First-principles data

- GeSiC2 in P6_3mc, hexagonal: HSE06@PBE theoretical direct band gap 4.656 eV